Computed values

Compound, System, Theory, Remark, Result
Mo_Pt in free-standing monolayer 1T-PtSe₂, -, r2SCAN+rVV10, not checked against measurements, formation energy when neutral (from bcc Mo and fcc Pt) 0.62 eV
gas-phase reaction Mo(PF3)4 → Mo(PF3)3 + PF3, -, a collision-limit estimate on ωB97M-V//PBE0-D3(BJ), not checked against measurements, log10 of an upper bound on the high-pressure rate constant in s⁻¹ (200 °C) 3.3; log10 of an upper bound on the high-pressure rate constant in s⁻¹ (300 °C) 6.0; log10 of an upper bound on the high-pressure rate constant in s⁻¹ (400 °C) 7.9
reaction Ru(EtCp)* + O* → Ru(cyclo[C(CHCH3)CHCHCHCH])* + OH* on Ru(0001), -, rev-vdW-DF2, "the barrier may be too low, as DFT didn't follow the whole path", C-H distance in the transition state (breaking bond) 1.55 Å; H-O distance in the transition state (forming bond) 1.09 Å; magnitude of the transition state's imaginary frequency (rigid slab) 522 cm-1; net Bader charge on the adsorbate in the transition state -0.52 e; zero-point correction to the forward barrier -0.16 eV
"Zn/Nb co-doped zinc-blende GaN (33.3% Zn and 16.7% Nb, as fractions of cation sites)", "stress-free, one quasi-random Ga24Zn16Nb8N48 cell", LDA, not checked against measurements, lattice constant a 4.534 Å
Cu₂O(100) with 5.6×10¹⁴ cm⁻² bridging OH (copper native oxide model), "reaction C4H12NOSi* + H* → C4H13NOSi at a full inhibitor layer of bis(dimethylamino)dimethylsilane (bound by SiMe2(NMe2)2 + H* → SiC4H12N* + C2H7N; 1.4 per nm²), 1.43 nm² cell", r2SCAN+rVV10, this method missed its lab check on layers' densities and losses; a higher saddle may lie on the way; the saddle may be that of another motion, activation barrier 1.94 eV
gas-phase ion-pair formation e⁻ + SnMeBr3 → SnBr3⁻ + CH3⁺ + e⁻, -, CCSD(T)//ωB97X-D3(BJ), not checked against measurements, thermochemical threshold energy at 0 K 8.56 eV
Zn-Zr co-doped wurtzite GaN with 16.7% Zn and 16.7% Zr on the cation sites, "(0001) film at 0% biaxial strain, one quasi-random Ga32Zn8Zr8N48 cell", r²SCAN, not checked against measurements, static permittivity perpendicular to c (at fixed strain) 11.37; static permittivity along c (at fixed strain) 14.95
cubic BN, "substitutional hydrogen impurity at the nitrogen site, charge +1, 1 unpaired electron, no free-carrier scattering, 1e20 defects/cm³", PBEsol (partly with r2SCAN force constants) + T-matrix and Boltzmann transport, "the same calculation in r2SCAN missed its lab check on dopants that give free carriers; the defect's scattering is probably a little low; leaves out scattering by the defect's spin or reorientation; from a small supercell, whose images affect the defect strongly", lattice thermal conductivity at 300 K (with only the defect's force-constant change) 303 W/(m K)
SbOBr₂⁺(g) dissociating from its rearranged geometry to SbOBr(g) and Br⁺(g), -, ωB97M-V//ωB97X-D3(BJ), not checked against measurements, dissociation energy at 0 K 4.16 eV
wurtzite Zn0.67Mg0.33O with Ga on 12.5% of the cation sites and compensating vacancies on 6.25% of the cation sites, "stress-free, one quasi-random Zn23Mg16Ga6O48 cell", PBEsol, not checked against measurements, electromechanical coupling kt² 18.0 %
Mo(C₆H₆)₂_ads on molybdenum (111), -, detailed balance with unit sticking on r2SCAN+rVV10//rev-vdW-DF2, the same calculation in rev-vdW-DF2 missed its lab check on binding energies, log10 of the desorption rate constant in s⁻¹ (200 °C) -2.5; log10 of the desorption rate constant in s⁻¹ (300 °C) 0.8; log10 of the desorption rate constant in s⁻¹ (400 °C) 3.1
hydroxylated m-HfO₂(1̄11) (2.3 terminal OH and 2.3 μ-OH per nm²), "band of the bend of OH bonded to two Hf (the 3rd highest in wavenumber of 5 such; one mode per cell) at the reacting site after the step O-H* + HfI4 → O-HfI3* + HI, 1.3 nm² cell", PBEsol, such values missed their lab check in r2SCAN+rVV10; the product may have lower forms, harmonic wavenumber 1052 cm-1
bare Cu(111), "band of the C-C stretch of CH bonded to two C (mixed with the C-C stretch of CH bonded to two C and Cu; the 2nd highest in wavenumber of 3 such; one mode per cell) at the reacting site after the step aniline → NHPh* + H* (aniline dissociates at a bond to H), 0.9 nm² cell", r2SCAN+rVV10, such values missed their lab check in r2SCAN+rVV10; the product may have lower forms, harmonic wavenumber 1360 cm-1; harmonic wavenumber with D in place of H 1356 cm-1
the gas-phase reaction [Ti(OiPr)4]2 → 2 Ti(OiPr)4, -, r2SCAN-D4//PBE0-D3(BJ), not checked against measurements, dissociation enthalpy at 298 K 80.8 kJ/mol
"methylated amorphous SiO2 (a model of SiOCH), with 2.8 Si-CH3 and 1.4 OH per nm²", "reaction O-H* + Hf(NMe2)4 → O-Hf(NMe2)3* + HNMe2 (Hf(NMe2)4 = tetrakis(dimethylamido)hafnium), 1.45 nm² cell", r2SCAN+rVV10, one patch of a glass that a learned potential made; the slab may have a lower form, length of the new Hf-O bond in the product 1.98 Å
amorphous InGaZnO_x (In/Ga/Zn molar ratio 1/3/6), "Zn atom (bonded to 4 O; 3.15 Å from the defect) at interstitial H (charge -1; as H on metal; nearest metals Zn at 1.7 Å, In at 1.9 Å, Zn at 2.8 Å, Zn at 2.9 Å and Zn at 3.2 Å)", HSE06 on r2SCAN geometries, such values missed their lab check; a learned potential made the glass; usually not the lowest form at this charge, quadrupole coupling C_Q of ⁶⁷Zn 27.6 MHz